Simulation summary

Within GFN1-xTB (tight binding), HfIn3N4 [Pm-3m] (+0.8% biaxial strain in the (110) plane) is found to have a lowest zone-center optical phonon frequency (negative if imaginary) of -196.9 cm-1.

Within HISS, ZrRuCoGa [F-43m] (remark: doubtful) is found to have a computed E<sub>g</sub>^dir of 0.597 eV.

Within r2SCAN meta-GGA, Rh<sub>2</sub>CuZn<sub>3</sub> [Cmmm] is found to have a formation energy per atom of -0.4 eV per atom.

SrLuAuS3 [Cmcm] was studied in r2SCAN meta-GGA (remark: without LO-TO splitting), where its highest phonon wavenumber at q = 0 (without LO–TO splitting) equals 317 cm-1.